First-principles data

Q: What does SOGGA give for HfNTi(11-20) in P3m1 (15.5 Å thick film)?
A: The calculated band gap is 0.0 eV.

Q: What does HSE06 give for a Fe_V center (site 1 of 2) in MoSi2V5 in P-4m2 (1 of 20 replaced)?
A: The substitution energy is 1.2 eV.

Task: estimate the LDA result for AlGa2Si3P3 in Cm (remark: doubtful: it includes the strain energy of another functional's geometry).
Answer: energy of mixing from AlSiP and GaSiP in the R3m structure 1.078 meV/atom

Task: estimate the HSE06 result for S substituting for I (2-fold site) in a sheet of PdTeI2 (12.5% S).
Answer: calculated widest gap near the Fermi level 0.564 eV and calculated gap between filled and empty levels 0.000 eV